First-principles data

The etch step (*Si)SiBr3 → *SiBr + SiBr2(g) (SiBr2 leaving) on Si(111) with one H on each top Si atom (1.15 nm² cell) was studied in transition-state theory on rev-vdW-DF2//r2SCAN+rVV10 (remark: r2SCAN+rVV10 missed its lab check on barriers), where its log10 of the first-order rate constant k (s⁻¹) for crossing the barrier at 25 °C equals -11.7, its log10 of the first-order rate constant k (s⁻¹) for crossing the barrier at 250 °C equals -1.1 and its log10 of the first-order rate constant k (s⁻¹) for crossing the barrier at 600 °C equals 4.6.
Within transition-state theory on RPBE//r2SCAN+rVV10, the reaction H* + H* → H2(g) (recombinative desorption) at two top atoms that surface each other across a trough (Ge-H and Ge-H) on Si(110)-H surface (1.25 nm² cell) (remark: r2SCAN+rVV10 missed its lab check on barriers) is found to have a base-10 logarithm of the barrier-crossing rate constant in s⁻¹ at 400 °C of 2.1, a base-10 logarithm of the barrier-crossing rate constant in s⁻¹ at 600 °C of 5.0, a base-10 logarithm of the barrier-crossing rate constant in s⁻¹ at 800 °C of 6.8 and a base-10 logarithm of the barrier-crossing rate constant in s⁻¹ at 1000 °C of 8.1.
The reaction N-H* + AlMe3 → N-AlMe2* + CH4 (first ligand exchange) on α-cristobalite SiO2(101) with 4.9 NH2 per nm² (1.63 nm² cell) was studied in transition-state theory on rev-vdW-DF2//r2SCAN+rVV10 (remark: r2SCAN+rVV10 missed its lab check on barriers; the surface is metastable, as it has a lower form), where its decadic logarithm of the unimolecular rate constant (s⁻¹) for reaction of the adsorbed complex at 100 °C equals -2.8, its decadic logarithm of the unimolecular rate constant (s⁻¹) for reaction of the adsorbed complex at 200 °C equals 0.3, its decadic logarithm of the unimolecular rate constant (s⁻¹) for reaction of the adsorbed complex at 300 °C equals 2.3 and its decadic logarithm of the unimolecular rate constant (s⁻¹) for reaction of the adsorbed complex at 400 °C equals 3.7.